Within SG4, a neutral vacant P site (site 2 of 3) in monoclinic La6P5S (C2/m, #12) (36-atom cell, from the pure elements) (remark: doubtful: it includes the strain energy of another functional's geometry) is found to have a formation energy E_f of 3.40 eV.
Within DFT (r2SCAN), neutral antisite Al on the In sublattice (site 2 of 3) in monoclinic ordered In0.6Al0.4P (Cm, #8) (30-atom cell, from the pure elements) is found to have a formation energy E_f of -0.68 eV.
Within SG4, a neutral H interstitial in Na16Ba6N (Im-3m) (46-atom cell, from the pure elements) (remark: doubtful: it includes the strain energy of another functional's geometry) is found to have a formation energy E_f of -0.69 eV.
A neutral Se-on-Bi antisite (6-fold site) in Bi4Se2S (R-3m) (28-atom cell, from the pure elements) was studied in SevenNet-0 (machine-learned potential) (remark: doubtful: it includes the strain energy of another functional's geometry), where its formation energy E_f equals 0.97 eV.
Within PET-OMat-S (machine-learned potential), a neutral vacant Mg site (4-fold site) in tetragonal Mg3BN3 (magnesium boronitride) (P4/mmm, #123) (56-atom cell, from the pure elements) is found to have a formation energy E_f of 4.11 eV.
A neutral interstitial H atom in tetragonal MoCoNi2 (I4/mmm, #139) (36-atom cell, from the pure elements) was studied in MACE-MPA-0 (machine-learned potential), where its formation energy E_f equals 0.00 eV.
Within DFT (r2SCAN), a neutral interstitial H atom in rhombohedral Ca2Pd3Bi (R-3m, #166) (24-atom cell, from the pure elements) is found to have a formation energy E_f of -0.17 eV.
Within SG4, a neutral vacant Sr site in orthorhombic ordered Sr0.5Ca0.5Ag (Pmma, #51) (32-atom cell, from the pure elements) (remark: doubtful: it includes the strain energy of another functional's geometry) is found to have a formation energy E_f of 2.25 eV.